a short-circuited W(110)/ZrO₂(001)/W(110) capacitor with a polar Pca2_1 film (8 cation planes thick, bcc W strained to fit the film, abrupt single-domain model, polarization counted from cubic fluorite, with 1/2 O removed for each outermost cation at its top interface, polarized away from the top interface) was studied in r²SCAN+rVV10 (remark: the same calculation in HSE06 missed its lab check), where its electron barrier (interface that the polarization points away from) equals 1.38 eV, its electron barrier (interface that the polarization points toward) equals 1.90 eV, its hole barrier (interface that the polarization points away from) equals 3.03 eV and its hole barrier (interface that the polarization points toward) equals 2.52 eV.